Simulation summary

According to HSE06 on r²SCAN geometries, β-Ga2O3 (C2/m) with Ta on 8.33% of the Ga sites (3.2×10²¹ cm⁻³) (periodic array of neutral dopants, site beside 6 O, at the undoped r2SCAN lattice, site symmetry m, no spin-orbit coupling) (remark: not checked against measurements; dopant states pin the Fermi level, so the carrier count is an estimate) has a theoretical majority-channel Ta d gap-level centroid, E − E<sub>VBM</sub> of 4.05 eV, a theoretical bottom of the majority-spin Ta d level in the gap, above the valence band edge of 3.78 eV, a theoretical top of the majority-spin-channel Ta d defect band in the gap, referenced to the VBM of 4.34 eV, a filling of the majority-spin Ta d level in the gap of 100 % and a percentage of the majority-spin Ta d level in the gap residing on Ta of 77 %.